GGA-PBEsol predicts that half-Heusler TiNiSi has a calculated largest spacing between adjacent energy levels near the Fermi level of 0.763 eV and a calculated highest occupied to lowest unoccupied eigenvalue gap of 0.763 eV.
r²SCAN+D3(BJ) predicts that a free-standing 2D crystal of InS in P6₃/mmc, No. 194 (3 layers) has an ionization potential of 6.2 eV.